Computed values

We ran DFT (PBEsol) on the (10-10) rhombohedral CaHfN2 surface (#166) (film thickness 9.4 Å) and found that its surface energy is 3.19 J/m2.
We ran PET-OMat-S (machine-learned potential) on the (100) surface of La4Ag3Sn (I4/mmm) (5.4 Å film) and found that its surface energy is 0.64 J/m2.
When the (110) surface of HfNb2CN2 (I4mm) (6.7 Å film) is calculated with rev-vdW-DF2 (remark: doubtful: it includes the strain energy of another functional's geometry), the surface energy is 1.92 J/m2.
When the (100) tetragonal BaCu2GaS4 surface (#121) (film thickness 9.5 Å) is calculated with DFT (PBEsol) (remark: doubtful: the cell's symmetry or starting geometry may have kept it from a lower structure), the surface energy is 0.38 J/m2.
We ran DFT (PBEsol) on the (100) surface of Ag4Zn (C2/m) (9.5 Å film) and found that its surface energy is 1.23 J/m2.
When the (11-20) rhombohedral Ti2AlC surface (#160) (film thickness 9.1 Å) is calculated with r2SCAN+D3(BJ)-ATM, the surface energy is 2.73 J/m2.
When the (11-20) rhombohedral MgSc2Hf surface (#166) (film thickness 11.1 Å) is calculated with HSE06 hybrid DFT (remark: doubtful: it includes the strain energy of another functional's geometry), the surface energy is 1.37 J/m2.
When the (100) surface of Sc4RuCo (I422) (12.5 Å film) is calculated with HSE06 hybrid DFT (remark: doubtful: it includes the strain energy of another functional's geometry), the surface energy is 1.13 J/m2.
We ran HISS on the (101) surface of Ti4MoIr5 (P4/mmm) (8.5 Å film) (remark: doubtful: it includes the strain energy of another functional's geometry) and found that its surface energy is 2.94 J/m2.
We ran rev-vdW-DF2 on the (100) tetragonal CaPt2GaSi surface (#129) (film thickness 8.3 Å) (remark: doubtful: it includes the strain energy of another functional's geometry) and found that its surface energy is 1.21 J/m2.
When the (001) orthorhombic CoGeTe surface (#61) (film thickness 11.0 Å) is calculated with r2SCAN+rVV10, the surface energy is 1.00 J/m2.
We ran r2SCAN meta-GGA on the (110) tetragonal BaYIn2 surface (#123) (film thickness 11.0 Å) and found that its surface energy is 0.63 J/m2.
We ran EAM (force field) on the (100) surface of Fe3Al (I4/mmm) (6.0 Å film) and found that its surface energy is 1.48 J/m2.
When the (100) surface of LaNiBN (P4/nmm) (5.6 Å film) is calculated with MACE-MPA-0 (machine-learned potential), the surface energy is 1.47 J/m2.
We ran DFT (PBEsol) on the (110) tetragonal Sc4Pd5Ag surface (#123) (film thickness 7.0 Å) and found that its surface energy is 1.33 J/m2.
When the (11-20) rhombohedral BaPtZnIn surface (#160) (film thickness 4.5 Å) is calculated with MACE-MPA-0 (machine-learned potential), the surface energy is 0.56 J/m2.
We ran DFT (PBEsol) on the (110) monoclinic TaW2Mo8 surface (#12) (film thickness 4.1 Å) and found that its surface energy is 3.40 J/m2.
We ran SevenNet-l3i5 (machine-learned potential) on the (100) surface of Mo8Cr (I4/mmm) (9.3 Å film) and found that its surface energy is 3.50 J/m2.
We ran BLYP on the (100) orthorhombic ZrMoSi surface (#62) (film thickness 3.5 Å) (remark: doubtful: it includes the strain energy of another functional's geometry) and found that its surface energy is 2.06 J/m2.
We ran BEEF-vdW on the (100) orthorhombic CdHg4S2Se3 surface (#44) (film thickness 6.4 Å) (remark: doubtful: it includes the strain energy of another functional's geometry) and found that its surface energy is 0.25 J/m2.
We ran SevenNet-0 (machine-learned potential) on the (100) orthorhombic MoCoNi2Si5 surface (#44) (film thickness 3.8 Å) and found that its surface energy is 1.38 J/m2.
When the (100) tetragonal Ti5In2Bi surface (#139) (film thickness 10.4 Å) is calculated with DFT (PBEsol), the surface energy is 1.44 J/m2.
When the (11-20) trigonal KCrOsO6 surface (#149) (film thickness 10.2 Å) is calculated with r2SCAN meta-GGA (remark: not the ground state), the surface energy is 0.07 J/m2.
We ran HSE06 hybrid DFT on the (11-20) trigonal InAl3PAs3 surface (#156) (film thickness 4.0 Å) and found that its surface energy is 0.56 J/m2.
When the (110) monoclinic La3Ni4Si2 surface (#12) (film thickness 14.9 Å) is calculated with HSE06 hybrid DFT (remark: doubtful: it includes the strain energy of another functional's geometry), the surface energy is 1.28 J/m2.
We ran r2SCAN meta-GGA on the (010) orthorhombic BaPdCl4 surface (#60) (film thickness 18.6 Å) and found that its surface energy is 0.25 J/m2.
When the (100) orthorhombic Au2In2Bi surface (#36) (film thickness 6.4 Å) is calculated with DFT (PBEsol), the surface energy is 0.63 J/m2.
We ran WC on the (010) orthorhombic TlSbO4 surface (#65) (film thickness 10.8 Å) (remark: doubtful: it includes the strain energy of another functional's geometry) and found that its surface energy is 0.38 J/m2.
When the (100) tetragonal SrRuZnP surface (#129) (film thickness 11.8 Å) is calculated with HSEsol+SOC (remark: doubtful: it includes the strain energy of another functional's geometry), the surface energy is 0.92 J/m2.
We ran MACE-MPA-0 (machine-learned potential) on the (110) orthorhombic ScPtGaAl surface (#36) (film thickness 11.5 Å) and found that its surface energy is 1.66 J/m2.
When the (100) orthorhombic Pd3Ag4 surface (#71) (film thickness 7.0 Å) is calculated with PET-OMat-S (machine-learned potential), the surface energy is 1.15 J/m2.
When the (11-20) hexagonal Ir3Zn surface (#187) (film thickness 8.2 Å) is calculated with HSE06 hybrid DFT (remark: doubtful: it includes the strain energy of another functional's geometry), the surface energy is 2.61 J/m2.